Computed values

Task: estimate the r2SCAN on HSE06 geometries result for the complex formed by a Zr dopant on an Al site and a Ca dopant on an Al site in corundum (aluminum oxide) (charge -1, spin 1/2, about C3 symmetry, nucleus: Zr with 6 O at 2.07 to 2.14 Å, part of the defect and with the most spin) (remark: hardly checked against measurements for such a metal; the orbital term is left out, and may be large; the isotropic part lacks core polarization; in a test radical the isotropic part was over 25% off the all-electron value).
Answer: Zr-91 spin-dipolar hyperfine constant A_dip (A∥ = A_iso + 2A_dip) -18.4 MHz

Q: What does ωB97X-D3(BJ) give for the gas-phase insertion MoH2(EtCp)2 + SiH2 → MoH(EtCp)2(SiH3)?
A: The d(Mo–H) of the broken bond in the product is 3.40 angstrom, the Mayer bond order between the formerly bonded Mo and H atoms in the product is 0.03, the length of the new molybdenum–silicon bond in the reaction product is 2.48 angstrom, the Mayer bond order of the new Mo-Si bond in the product is 0.90, the length of the new silicon–hydrogen bond in the reaction product is 1.50 angstrom and the Mayer bond order of the new Si-H bond in the product is 0.92.

Task: estimate the PBE0-D3(BJ) on r2SCAN+rVV10 geometries result for the reaction La-O + HBr → La-Br + H-O of one molecule with one La-O bond in glassy La₂Si₂O₇ (single typical site, bond length 2.52 Å, first shell of target La: 8 O, of leaving O: 1 Si and 3 La, angles to the bond at O: 96°, 113°, 125°) (remark: the same calculation in r2SCAN+rVV10 missed its lab check on reaction energies; a learned potential made the glass; other bonds change too; the search is unsure in glasses with a metal; the molecule falls apart with no barrier; the attacked bond doesn't fully break).
Answer: product-state energy with the free molecule plus empty glass as the zero of energy (negative = more stable) 0.43 eV

Task: estimate the collision-limit rate theory on r2SCAN-D4//ωB97X-D3(BJ) result for the gas-phase reaction of NiCl₂ with CH₃CH(CH₃)OH giving Ni(CH₃CH(CH₃)O)Cl and HCl (remark: the same calculation in ωB97M-V missed its lab check on rates; no saddle was found, and the real rate may be far lower).
Answer: common logarithm of an upper bound on the second-order rate coefficient in cm³ molecule⁻¹ s⁻¹ at 100 °C in the infinite-pressure limit -15.2, common logarithm of an upper bound on the second-order rate coefficient in cm³ molecule⁻¹ s⁻¹ at 200 °C in the infinite-pressure limit -14.0, common logarithm of an upper bound on the second-order rate coefficient in cm³ molecule⁻¹ s⁻¹ at 300 °C in the infinite-pressure limit -13.2 and common logarithm of an upper bound on the second-order rate coefficient in cm³ molecule⁻¹ s⁻¹ at 400 °C in the infinite-pressure limit -12.6

Task: estimate the TASK on r2SCAN geometries result for InGaZnO4 (R3m) with Ta on 11.1% of the Ga sites (1.4×10²¹ cm⁻³) (crystal with Ga and Zn in separate layers, periodic array of neutral dopants, at the undoped r2SCAN lattice, site symmetry m, no spin-orbit coupling) (remark: not checked against measurements; another form is close in energy, and other methods may prefer it).
Answer: free-electron density normalized to the dopant density (n/N_dop) 2

Task: estimate the r2SCAN result for K on Si's site in TiSi2 [Cmcm] (the lowest of the inequivalent sites, rich limits set by the pure elements or spontaneous vacancies, ignoring other compounds) (remark: not checked against measurements).
Answer: heat of solution of bulk potassium at the Ti-rich limit 4.76 eV and heat of solution of bulk potassium at the Si-rich limit 5.47 eV

Task: estimate the harmonic transition-state theory on r2SCAN+rVV10//rev-vdW-DF2 result for the reaction Cu(hfac)2* → Cu(CF3C(O)CC(CF3)O)(hfac)* + H* on Al/Cu-terminated θ-CuAl2(101) (hfac: hexafluoroacetylacetonate) (remark: the same calculation in rev-vdW-DF2 missed its lab check on barriers; the surface itself rearranges; the barrier may be far too high, as the path may not begin at the reactant's lowest pose; it probably has a faster way to split).
Answer: log10 of the reverse reaction rate per site in s⁻¹ at unit coverages and 300 °C 4.1 and log₁₀ of the surface reaction probability per collision from the gas phase at 300 °C 0.0

Task: estimate the rev-vdW-DF2 result for the band of the Hf-N stretch of N bonded to two C and Hf (mixed with the torsion of CH3 bonded to C; one mode per cell) at the reacting site after the step O-H* + Hf(NEt2)4 → O-Hf(NEt2)3* + HNEt2 on low-cristobalite SiO₂(101) (single-silanol coverage: 4.9 nm⁻²) (1.6 nm² per periodic cell) (remark: the product may have lower forms).
Answer: mean length of the bonds involved in the stretch 2.136 angstrom